{"compound": "Al₆CuPt", "space_group": "Pmmm", "system": "Cd_Al (site 1 of 3), substituted fraction x = 1/24", "method": "PET-OMat-S (machine-learned potential)", "ΔE_sub [eV]": 0.66}
{"compound": "BrK₅O₂Pd", "space_group": "P4/mmm", "system": "Sr_K (10-fold site), substituted fraction x = 1/20", "method": "DFT (PBEsol)", "ΔE_sub [eV]": -0.61}
{"compound": "ilmenite-type cadmium metastannate", "system": "S_O, substituted fraction x = 1/24", "method": "OFR2", "remark": "doubtful: it includes the strain energy of another functional's geometry", "ΔE_sub [eV]": 2.57}
{"compound": "strontium orthogermanate", "space_group": "P2₁/c", "system": "Ru_Ge, substituted fraction x = 1/4", "method": "HSE06 hybrid DFT", "ΔE_sub [eV]": 3.97}
{"compound": "monoclinic silver carbonate", "system": "Zr_Ag, substituted fraction x = 1/12", "method": "HSE06 hybrid DFT", "remark": "doubtful: it includes the strain energy of another functional's geometry", "ΔE_sub [eV]": -3.05}
{"compound": "ε-dititanium nitride", "space_group": "P4₂/mnm", "system": "Ta_Ti, substituted fraction x = 1/16", "method": "vdW-DF3-opt1", "remark": "doubtful: it includes the strain energy of another functional's geometry", "ΔE_sub [eV]": 0.68}
{"compound": "RuN2", "space_group": "Pnnm", "system": "Ni substituting for Ru, 1 in 8", "method": "PET-OMat-S (machine-learned potential)", "ΔE_sub [eV]": 0.03}
{"compound": "PtRuTa₂", "space_group": "I4/mmm", "system": "Co_Ru, substituted fraction x = 1/8", "method": "r2SCAN meta-GGA", "ΔE_sub [eV]": 0.79}
{"compound": "Br₄Na₂Sn", "space_group": "Cmmm", "system": "Pb_Sn, substituted fraction x = 1/4", "method": "SCAN+rVV10", "remark": "doubtful: it includes the strain energy of another functional's geometry", "ΔE_sub [eV]": -0.57}
{"compound": "gold(I) iodide", "space_group": "Cmcm", "system": "S_I, substituted fraction x = 1/16", "method": "PBEsol+D3(BJ)", "remark": "doubtful: it includes the strain energy of another functional's geometry", "ΔE_sub [eV]": 1.08}
{"compound": "Si4C", "space_group": "Imm2", "system": "Bi substituting for Si (site 2 of 5), 1 in 40", "method": "DFT (PBEsol)", "remark": "doubtful: it relaxed to a cell whose proportions differ from the given one's by over 8%", "ΔE_sub [eV]": 3.09}
{"compound": "indium antimonide", "space_group": "P3m1", "system": "Ge_Sb, substituted fraction x = 1/18", "method": "SCAN+rVV10", "remark": "doubtful: the cell isn't fully relaxed", "ΔE_sub [eV]": 0.67}
{"compound": "S₄SnZr", "system": "Bi_Sn in a sheet, substituted fraction x = 1/6", "method": "AM05", "remark": "doubtful: it includes the strain energy of another functional's geometry", "ΔE_sub [eV]": 0.88}
{"compound": "AlCuTi", "space_group": "I4mm", "system": "Ag_Cu, substituted fraction x = 1/9", "method": "MS-PBEl", "remark": "doubtful: it includes the strain energy of another functional's geometry", "ΔE_sub [eV]": 0.41}
{"compound": "Ca₂Nb₃O₈", "space_group": "C2/m", "system": "Bi_Nb (site 2 of 2), substituted fraction x = 1/6", "method": "MACE-MPA-0 (machine-learned potential)", "ΔE_sub [eV]": 3.28}
{"compound": "As₃Yb₄", "space_group": "I4̄3d", "system": "Lu_Yb, substituted fraction x = 1/16", "method": "PET-OMat-S (machine-learned potential)", "ΔE_sub [eV]": 0.10}
{"compound": "C₂SiTi₃ MAX phase", "system": "Mg_Si, substituted fraction x = 1/8", "method": "r2SCAN meta-GGA", "ΔE_sub [eV]": 1.36}
{"compound": "nickel(II) oxide", "space_group": "R3̄m", "system": "Sc_Ni, substituted fraction x = 1/14", "method": "r2SCAN meta-GGA", "ΔE_sub [eV]": -4.34}
{"compound": "tetragonal tungsten(VI) oxide", "space_group": "P4/ncc", "system": "Cd_W, substituted fraction x = 1/8", "method": "DFT (PBEsol)", "remark": "doubtful", "ΔE_sub [eV]": 12.11}
{"compound": "lithium iodate", "space_group": "P3", "system": "Co_Li, substituted fraction x = 1/6", "method": "r2SCAN meta-GGA", "ΔE_sub [eV]": 3.73}
{"compound": "magnesium oxide", "space_group": "Ibam", "system": "N_O (site 1 of 3), substituted fraction x = 1/24", "method": "HSE06 hybrid DFT", "remark": "doubtful: it includes the strain energy of another functional's geometry", "ΔE_sub [eV]": 6.04}
{"compound": "ordered Hf₀.₂₅Zr₀.₇₅Sb₀.₅P₀.₅", "space_group": "P3m1", "system": "Br_P (next to 3 Hf and 3 Zr), substituted fraction x = 1/8", "method": "r2SCAN meta-GGA", "ΔE_sub [eV]": 2.76}
{"compound": "Hf3ZrS3Se5", "space_group": "P1", "system": "Br substituting for Se (site 1 of 5), 1 in 10", "method": "r2SCAN meta-GGA", "remark": "doubtful: it includes the strain energy of another functional's geometry", "ΔE_sub [eV]": -0.01}
{"compound": "InMnPd₆", "space_group": "P4/mmm", "system": "Pb_In, substituted fraction x = 1/4", "method": "r2SCAN meta-GGA", "ΔE_sub [eV]": 0.73}